Simulation summary

crystal & symmetry & case & functional & remark & surface energy σ [J/m2] & experiment \\
\hline
tetragonal NiRb$_{2}$H$_{4}$ & I4/mmm & (100) surface, 5.9 Å film & DFT-HSE06 & - & 0.21 & - \\
hexagonal InPdPtLa & P6$_{3}$mc & (10$\bar{1}$0) surface, 8.0 Å film & DFT-r2SCAN & - & 1.37 & - \\
AuGaSe2 & P42/m & (101) surface, 4.4 Å film & DFT-r2SCAN & - & 0.29 & - \\
tetragonal FeNi$_{3}$ & P4/nmm & (100) surface, 4.9 Å film & BLYP & doubtful: it includes the strain energy of another functional's geometry & 2.02 & - \\
tetragonal Al$_{2}$Pt$_{2}$Ba & I4/mmm & (100) surface, 8.5 Å film & WC & doubtful: it includes the strain energy of another functional's geometry & 1.21 & - \\
tetragonal Al$_{3}$Ni$_{3}$PtCo & P4mm & (110) surface, 10.0 Å film & DFT-PBEsol & - & 2.02 & - \\
ZrO2 & C2/m & (001) surface, 13.0 Å film & DFT-r2SCAN & - & 1.36 & ZrO2 (amorphous): mean surface energy 0.5 J/m² (surface in air, drop solution calorimetry) \\
cubic Al$_{2}$Y$_{6}$O & Fm$\bar{3}$m & (111) surface, 21.8 Å film & DFT-HSE06 & doubtful: it includes the strain energy of another functional's geometry & 1.11 & - \\